Calculated properties

formula, symmetry, case, functional, remark, E_form [eV per atom]
Ni3PdSi4, I4mm, -, SevenNet-0 (machine-learned potential), -, -0.44
Zr2Ti3O5, C2/m, -, MACE-MPA-0 (machine-learned potential), -, -2.56
Mg₂BeCd₃Te₆, #156, -, BEEF-vdW, -, -0.52
La₇Bi₃N₂, #65, -, BEEF-vdW, doubtful: it includes the strain energy of another functional's geometry, -0.96
InGaSe₂, #12, -, MACE-MPA-0+D3(BJ) (machine-learned potential), -, -0.54
Ca₂RuZn₆, #164, -, SG4, doubtful: it includes the strain energy of another functional's geometry, -0.15
GaAl₂B₂N₅, #44, -, r²SCAN, -, -1.09
Hf₁₂Te₃S, #1, -, r²SCAN, -, -0.47
Ti4AlN3, P63/mmc, -, DFT-LDA, doubtful: it includes the strain energy of another functional's geometry, -1.79
NbCr6Sn3Ge3, P3m1, -, GGA-PBEsol, -, 0.06
Cr3Au5, Cmmm, -, SevenNet-l3i5 (machine-learned potential), not the ground state; doubtful: it relaxed to a cell whose proportions differ from the given one's by over 8%, 0.15
Ti₄GaC₂S, #187, -, r²SCAN+D3(BJ)-ATM, -, -1.20
YSc2Hf3C5N, P1, -, PET-OMAD-S (machine-learned potential), -, -0.86
Zr₅C₂N₃, #139, -, GGA-PBEsol, -, -1.55
NbMo₃Al₄, #107, -, HSE, -, -0.23
BaSr₃Ca₄Bi₄S₂, #38, -, HSE, -, -1.42
Si3CSn2, Cm, -, MS1, doubtful: it includes the strain energy of another functional's geometry, 0.32
Ca₃Zn₁₁, #71, -, HSE, -, -0.22
Cu₂VS₄, #111, "sheet, 1 monolayer", optB86b-vdW, doubtful: it includes the strain energy of another functional's geometry, -0.50
TaTi₂Cr₃P₃, #38, -, PET-OMat-S (machine-learned potential), -, -0.89
MnVSn₂Se₈, #2, -, rVV10, not the ground state; doubtful: it relaxed to a cell whose proportions differ from the given one's by over 8%, -0.37
Ca₂ScBiO₆, #14, -, HSE, -, -2.50
Cd₂Zn₄S₂TeSe₃, #5, -, r²SCAN+SOC, doubtful: it includes the strain energy of another functional's geometry, -0.62
WTa₄Nb₂, #8, -, r²SCAN, -, -0.02